- Ag₂Al₂S₂SeTe (P1), P1 atomic arrangement with 58% mixed pairs: PET-OMat-S (machine-learned potential) ΔE relative to the P1 ordered structure (67% unlike pairs) 65.20 meV atom⁻¹
- magnesium indium germanide Mg₄In₃Ge (P4/mmm): r2SCAN average volume per atom 22 Å³ per atom
- La₂STe₂ (R3̄m), (0001) in-plane biaxial strain of -3%: MACE-MPA-0+D3(BJ) (machine-learned potential) E(ε) − E(0) 8.176 meV atom⁻¹, average in-plane stress (σxx + σyy)/2 (tensile > 0) -1.349 GPa
- LiH3O2 (C2/m): HSE06+D3 CBM effective mass 0.55 m_0